DFT results

Compound  Space group  Functional  Remark  Result  observed
Cr3VO6  R-3  r²SCAN+DMFT at 600 K with no U on the anions  -  DMFT absorption onset (α = 5 μm⁻¹) in the insulating state 1.1 eV; solar-weighted absorptance of a 200 nm layer from dynamical mean-field theory 76 %; DMFT absorption coefficient at 633 nm 11.1 per μm; DMFT-calculated reflectivity R at λ = 633 nm 23 %  -
triclinic FeVO4  P-1  PBEsol+DMFT at 600 K with no U on the anions  -  DMFT absorption onset (α = 5 μm⁻¹) in the insulating state 2.4 eV; DMFT absorption coefficient at 633 nm 0.0 per μm; DMFT-calculated reflectivity R at λ = 633 nm 17 %; paramagnetic band gap in the DMFT optical calculation 2.2 eV; solar-weighted absorptance of a 200 nm layer from dynamical mean-field theory 21 %  band gap 2.1 eV (phase I)
MnCrVO6  P-1  r²SCAN+DMFT at 600 K with no U on the anions  -  DMFT absorption onset (α = 5 μm⁻¹) in the insulating state 2.3 eV; solar absorptance αs of the 200 nm insulating film (DMFT) 29 %; DMFT absorption coefficient at 633 nm 1.5 per μm; DMFT-calculated reflectivity R at λ = 633 nm 20 %; paramagnetic band gap in the DMFT optical calculation 1.8 eV  -
CaV2O5  Pmmn  r²SCAN+DMFT at 600 K with no U on the anions  -  DMFT absorption onset (α = 5 μm⁻¹) in the insulating state 1.8 eV; solar absorptance αs of the 200 nm insulating film (DMFT) 47 %; DMFT absorption coefficient at 633 nm 5.8 per μm; DMFT-calculated reflectivity R at λ = 633 nm 14 %  -
monoclinic Mo₂P₄O₁₅  P2₁  r²SCAN+DMFT at 600 K with no U on the anions  -  DMFT absorption onset (α = 5 μm⁻¹) in the insulating state 4.0 eV; solar-weighted absorptance of a 200 nm layer from dynamical mean-field theory 10 %; DMFT absorption coefficient at 633 nm 1.0 per μm; DMFT-calculated reflectivity R at λ = 633 nm 8 %  -
ZnFeO(PO4)  Cc  PBEsol+DMFT at 600 K with no U on the anions  -  DMFT absorption onset (α = 5 μm⁻¹) in the insulating state 4.6 eV; DMFT absorption coefficient at 633 nm 0.0 per μm; DMFT-calculated reflectivity R at λ = 633 nm 9 %; paramagnetic band gap in the DMFT optical calculation 2.1 eV; solar-weighted absorptance of a 200 nm layer from dynamical mean-field theory 2 %  -
triclinic Fe₁₂O₁₃  P-1  PBEsol+DMFT at 600 K with no U on the anions  with a gap that is probably too wide  DMFT absorption onset (α = 5 μm⁻¹) in the insulating state 3.5 eV; DMFT absorption coefficient at 633 nm 0.1 per μm; DMFT-calculated reflectivity R at λ = 633 nm 13 %; solar absorptance αs of the 200 nm insulating film (DMFT) 6 %  -
VO  Cmcm  r²SCAN+DMFT at 600 K with no U on the anions  -  DMFT absorption onset (α = 5 μm⁻¹) in the insulating state 1.8 eV; solar-weighted absorptance of a 200 nm layer from dynamical mean-field theory 53 %; DMFT absorption coefficient at 633 nm 8.2 per μm; paramagnetic band gap in the DMFT optical calculation 1.3 eV  -
K3Fe2O4  Fdd2  PBEsol+DMFT at 600 K with no U on the anions  -  DMFT absorption onset (α = 5 μm⁻¹) in the insulating state 3.1 eV; DMFT absorption coefficient at 633 nm 1.2 per μm; DMFT-calculated reflectivity R at λ = 633 nm 10 %; solar absorptance αs of the 200 nm insulating film (DMFT) 20 %  -
orthorhombic PbVO₃  Pnma  r²SCAN+DMFT at 600 K with no U on the anions  -  DMFT absorption onset (α = 5 μm⁻¹) in the insulating state 3.3 eV; solar absorptance αs of the 200 nm insulating film (DMFT) 43 %; DMFT absorption coefficient at 633 nm 3.8 per μm; DMFT-calculated reflectivity R at λ = 633 nm 16 %  -